Calculated properties

| formula | symmetry | case | theory | remark | result | experiment |
|---|---|---|---|---|---|---|
| Co15Fe8Ti8 | F-43m | - | DFT (r2SCAN) | - | bulk modulus 170 GPa | - |
| Au2Os2Hf3 | I4/mmm | - | DFT (r2SCAN) | - | formation energy -0.65 eV/atom | - |
| CdSnF6 | R-3 | - | TASK | - | calculated excess of the least direct gap over the band gap in TASK 0.00 eV | - |
| OsRe16MoAs42(001) slab | Cm | - | r2SCAN+rVV10 | - | surface energy 1.24 J/m2 | - |
| CaLa2NiO6 | P21/c | - | hybrid DFT (HSE06) | - | calculated least direct gap 3.33 eV; calculated band gap with spin-orbit coupling 3.24 eV | - |
| BaCuO2 | P4/mmm | - | r2SCAN+U | - | density 6.38 g/cm³; energy above competing phases 65 meV/atom | - |
| Ho3CoI3 | P21/m | (001) surface | DFT (r2SCAN) | on (001), next to Co and Ho | energy of H2's fragments side by side in r2SCAN -1.44 eV | - |
| Li13InNb14O28 | P-3 | - | DFT (r2SCAN) | - | bulk modulus 158 GPa | - |
| AlSbO4 | P2/c | - | DFT (r2SCAN) | - | magnetic moment 0.00 μB/atom | - |
| X1-Lu2SiO5(10-2) slab | - | - | DFT (r2SCAN) | - | surface energy 0.87 J/m2 | - |
| Ga8Ac16AsN23 | P2 | - | r2SCAN+rVV10 | - | shear modulus 52 GPa; Young's modulus 136 GPa | - |
| Nb4Ga2In3Li3O8(0001) slab | P-3 | - | DFT (r2SCAN) | on the In side of (0001), next to In | barrier to splitting gaseous H2 in r2SCAN 1.58 eV; transition-state energy for splitting H2 in r2SCAN 1.58 eV; energy of H2's fragments side by side in r2SCAN 1.34 eV | - |
| Cs11NaMg2Ge16 | P21 | - | derived from HSE06, and from the study of doping limits (r2SCAN, against HSE06's band edges) | - | span between the two doping limits 0.19 eV | - |
| Cu4ScP2 | P42/mnm | - | DFT (r2SCAN) | - | magnetic moment 0.00 μB/atom | - |
| TlCdTi3B4(0001) slab | R3m | - | DFT (r2SCAN) | - | surface energy 0.73 J/m2 | - |
| SnHfO4 | P21212 | - | G0W0@r2SCAN (with r2SCAN's spin-orbit coupling added) | - | calculated least direct gap by G0W0 with spin-orbit coupling 5.34 eV; calculated excess of the least direct gap over the band gap by G0W0 with spin-orbit coupling 0.03 eV | - |
| Ti2Ge3As | Amm2 | (113) surface | DFT (r2SCAN) | - | surface energy 0.59 J/m2 | - |
| Ti4C3Sb2(0001) slab | P-3m1 | - | DFT (r2SCAN) | - | work function 4.59 eV | - |
| MoBiSrKO6(221) slab | Pna21 | - | DFT (r2SCAN) | perhaps lowered by a distortion | surface energy 0.43 J/m2 | - |
| TiO2 | Pnma | - | DFT (r2SCAN) | - | density 3.78 g/cm³; cohesive energy 6.71 eV/atom | TiO2 (phase not stated): density = 4.24 g/cm³ (given as specific gravity), cohesive energy = 458 kcal/mol (experimental atomization energy) |
| AlPt9(0001) slab | P-62m | - | DFT (PBEsol) | - | surface energy 1.65 J/m2 | - |
| Ru2CuI6 | Cm | - | DFT (r2SCAN) | the magnetic order is undecided | largest atomic moment 0.30 μB; magnetisation 0.04 T; size of the spin polarisation at Fermi level 87 %; lead of parallel spins over the best other order 2 meV per magnetic atom | - |
| Ba2CaWO6 | Fm-3m | (210) surface | DFT (r2SCAN) | - | surface energy 1.18 J/m2 | - |
| Be4AgCu3 | P4/mmm | neutral copper monovacancy (V_Cu) | DFT (r2SCAN) | - | change of the net moment by a vacancy 0.00 μB | - |
| Rh2GeAs(001) slab | Pmn21 | - | DFT (r2SCAN) | - | surface energy 1.61 J/m2 | - |
| In2HgGe2Si3As4 | Cc | - | DFT (r2SCAN) | - | formation energy -0.08 eV/atom | - |
| Al2Sr3N4 | Pnna | - | r2SCAN+rVV10 | - | calculated band gap 2.42 eV | - |
| ThSc7ErCa3O16(001) slab | P21 | - | DFT (r2SCAN) | - | surface energy 0.82 J/m2 | - |
| Al16Ga15Ge2As31 | R3m | - | r2SCANh | - | volume 22.8 Å³/atom | - |
| Ga3Hf4 | I-43d | - | DFT (r2SCAN) | - | volume 19.5 Å³/atom | - |
| SnMgCaTe3 | P3m1 | - | r2SCAN+rVV10 | - | bulk modulus 46 GPa | - |
| MgCs2GeTe4 | Fddd | - | r2SCAN+rVV10 | - | density 4.32 g/cm³; cohesive energy 3.03 eV/atom | - |